{"compound": "bare TiN(100) versus amorphous SiO2 with 4.1 OH per nm²", "system": "initial uptake of RuO4 after the inhibitor acetylacetone (enol) (100 Pa; a layer with a one-molecule gap in each cell wherever it stays), precursor at 10 Pa", "method": "transition-state theory on rev-vdW-DF2//r2SCAN+rVV10 (no better than guessing on published processes)", "remark": "this method missed its lab check on sticking probabilities; first steps on ideal surfaces, not a film's selectivity; one patch of a glass that a learned potential made; the limits are for a further step that takes 1 s or no time; the slab has a lower form; this approach missed its lab check on selectivity; uptake on TiN(100) is rough", "log₁₀ of uptake rate on TiN(100) over SiO2 (lower limit, 150 °C)": 12.2, "log₁₀ of uptake rate on TiN(100) over SiO2 (lower limit, 250 °C)": 10.7, "log₁₀ of uptake rate on TiN(100) over SiO2 (lower limit, 350 °C)": 9.6, "upper limit of the base-10 logarithm of the uptake rate on TiN(100) relative to SiO2 at 150 °C": 24.7, "upper limit of the base-10 logarithm of the uptake rate on TiN(100) relative to SiO2 at 250 °C": 23.1, "upper limit of the base-10 logarithm of the uptake rate on TiN(100) relative to SiO2 at 350 °C": 21.9}